Calculated properties

When the reaction Mo(MeCp)(CO)2(NO) → Mo(MeCp)(CO)(NO)* + CO* (Mo(MeCp)(CO)2(NO) = dicarbonyl(methylcyclopentadienyl)(nitrosyl)molybdenum) on bare (111) face of copper (0.88 nm² cell, gas at 10 Pa) is calculated with transition-state theory on rev-vdW-DF2//r2SCAN+rVV10 (remark: this method missed its lab check on sticking probabilities; a lower path may exist; the saddle may be that of another motion; with estimated vibrations), the Arrhenius activation energy for reaction from the adsorbed state (250 °C) is 0.50 eV, the log10(k/s⁻¹) from the adsorbed state at 250 °C is 8.5, the log10(k_−1/s⁻¹) for the reverse step at 250 °C is 3.6 and the log10 of the site-normalized forward reaction rate in s⁻¹ at 250 °C, treating the reaction as irreversible is 0.9.
When the dissociation of gaseous V(NH2)3⁻ into V(NH2)2 and NH2⁻ is calculated with ωB97M-V//ωB97X-D3(BJ) (remark: not checked against measurements), the energy of dissociation at 0 K is 3.24 eV.
We ran r2SCAN ΔSCF on a vacancy of In next to interstitial H in CuAu-I ordered InGaAs2 in P-4m2 (In and Ga in alternate (001) planes (the real alloy is mostly random), charge -2, atom: Ga with 4 As at 2.44 to 2.52 Å, 4.1 Å from the defect) (remark: such values missed their lab check, which had only other elements; one k-point can split like atoms by about 0.3 eV) and found that its ΔBE(Ga 2p) vs. defect-free bulk is -0.58 eV, its initial-state component of the gallium 2p XPS chemical shift, referenced to the defect-free host is -0.57 eV and its core-hole screening component of the gallium 2p XPS chemical shift vs. the defect-free crystal is -0.01 eV.
We ran RPA@PBEsol//r2SCAN+rVV10 on RuO4 adsorbed on Si(111), with one H on each top Si atom (coverage 0.87 per nm², intact) (remark: not checked against measurements; at best metastable, as a reacted form is lower in r2SCAN+rVV10; a bond of the surface opens) and found that its adsorption energy, negative when adsorption is favourable is -2.70 eV.
When one P atom on free-standing pristine monolayer h-BN is calculated with RPBE-D3(0) on r2SCAN+rVV10 geometries (remark: barely checked against measurements), the E_ads at the preferred site (vs. isolated atom, > 0 if bound) is 0.14 eV.
When an O atom (neighbours Zn at 1.90 Å (which has 4 O), Zn at 2.01 Å (4 O), In at 2.09 Å (5 O), In at 2.12 Å (6 O); 3.67 Å from the defect) at an O vacancy holding one H (charge +1; as H on metal; the missing O was bonded to 2 Ga and 2 Zn; nearest metals Zn at 1.7 Å, Ga at 1.7 Å, Ga at 2.3 Å, Zn at 2.6 Å and Zn at 3.6 Å) in InGaZnO4 in the amorphous state is calculated with LAK on r2SCAN geometries (remark: such values missed their lab check; a learned potential made the glass), the C_Q(¹⁷O) is 0.96 MHz and the η (EFG) is 0.88.
When the reaction O-H* + RuCpEt(CO)2 → O-RuEt(CO)2* + CpH (RuCpEt(CO)2 = dicarbonyl(cyclopentadienyl)(ethyl)ruthenium) on a-SiO2 (4.1 OH/nm²) (1.45 nm² cell) is calculated with ωB97M-V//r2SCAN+rVV10 (remark: not checked against measurements; one patch of a glass that a learned potential made; the reference surface relaxed to a lower form; the slab has a lower form), the ΔE, separated reactants → adsorbed products is 0.18 eV, the overall reaction energy, separated reactants to separated products is 1.22 eV, the overall energy change from isolated reactants to isolated products (with annealing of the surface) is 0.96 eV and the ΔE_des (gaseous product) is 1.05 eV.
We ran a mean-field microkinetic model on rev-vdW-DF2 (worse than guessing on published processes) on thermal PtSi ALD on PtSi(011) (Si termination, b < a < c) with Pt(PF3)4 precursor followed by SiH2Cl2 co-reactant (doses: 10 Pa for 2 s then 100 Pa for 10 s, with 5 s purges) (remark: this model missed its lab check; growth from the precursor alone may be false; saturation is unsure, as dense layers rebuild the surface; unlimited, CVD-like growth from an endless supply of gas, off the film's composition) and found that its net growth per cycle (GPC) of Pt at 300 °C is 0.94 atoms/nm², its net growth per cycle (GPC) of Si at 300 °C is 0.00 atoms/nm², its net growth per cycle (GPC) of Pt at 400 °C is 1.9 atoms/nm² and its net growth per cycle (GPC) of Si at 400 °C is 0.027 atoms/nm².
When the gas-phase reaction SnEt4 + HF → SnEt3F + C2H6 is calculated with ωB97M(2)//PBE0-D3(BJ) (remark: not checked against measurements), the heat of reaction at 298 K (ΔH, negative if exothermic) is -103.6 kJ mol⁻¹.
We ran r2SCAN-D4//PBE0-D3(BJ) on the gas-phase reaction [GaF]2 → 2 GaF and found that its dissociation enthalpy at 298 K is 95.1 kJ mol⁻¹.
We ran RPBE ΔSCF on r2SCAN+rVV10 geometries on a Cl atom (bonded to Al, and to Ir of the surface) of intact adsorbed AlMe2Cl on p(2×2)-O/Ir(111) (0.25 ML, fcc hollow) (coverage 0.98 per nm²) (remark: not checked against measurements; at best metastable, as a reacted form is lower) and found that its core-level Cl 2p3/2 binding-energy shift (relative to Cl bonded to Al in gaseous AlMe2Cl, after adding the adsorbate-free surface's work function) is -1.56 eV.
When a Zn atom (bonded to 4 O; 2.58 Å from the defect) at an O vacancy (charge +2; the missing O was bonded to 2 In and 2 Zn; nearest metals In at 2.1 Å, Zn at 2.6 Å, Zn at 2.6 Å, In at 2.7 Å and Zn at 3.2 Å) in amorphous indium-zinc oxide (1:3 In:Zn) is calculated with HSE06 on r2SCAN geometries (remark: such values missed their lab check; a learned potential made the glass; includes a lasting rearrangement of the glass), the ⁶⁷Zn NQCC (C_Q) is -22.6 MHz.
We ran a mean-field microkinetic model on rev-vdW-DF2 (worse than guessing on published processes) on thermal ALD of RuSi on Ru/Si-terminated CsCl-type RuSi(110) from Ru(CO)5, then SiH2I2 (doses: 10 Pa for 2 s then 100 Pa for 10 s, with 5 s purges) (remark: this model missed its lab check; growth from the precursor alone may be false; the model has no sink for the precursor's carbon, so any that stays limits growth; some by-products' volatility is assumed; by-products leave only because the model's crowding weakens their binding; unlimited, CVD-like growth from an endless supply of gas, off the film's composition) and found that its net growth per cycle (GPC) of Ru at 300 °C is 22000 atoms/nm² and its net growth per cycle (GPC) of Si at 300 °C is 33000 atoms/nm².
We ran r2SCAN on amorphous gallium zinc oxide (Ga:Zn = 1:2 in atomic ratio) with interstitial oxygen (charge -2, as an oxide ion, with O bonded to Ga at 1.88 Å, Zn at 1.95 Å, Ga at 2.03 Å, Zn at 2.47 Å) (remark: a learned potential made the glass) and found that its highest harmonic wavenumber of the defect with the host atoms frozen is 635 cm-1 and its Bader charge on that O atom is -1.32 e.
We ran RPBE//rev-vdW-DF2 on the reaction RhCl3* + Si* → RhCl2* + SiCl* on Si-terminated MnP-type RhSi(011) (axes b < a < c) (remark: this method puts whole depositions too far uphill) and found that its ΔE of reaction with adsorbates at infinite separation is -0.53 eV.
When an In monovacancy (V_In) in bixbyite In2O3 in Ia-3 (charge -2, spin 1/2, on the In site with 6 O at a mean 2.19 Å, about C1 symmetry, nucleus: In with 6 O at 2.15 to 2.20 Å, 2.2 Å from the atom with the most spin) is calculated with HSE06 (remark: this charge is never the stable one; the isotropic part lacks core polarization), the ¹¹⁵In isotropic hyperfine constant is -162 MHz and the axial hyperfine parameter b for indium-115 (with A∥ = a + 2b) is -0.71 MHz.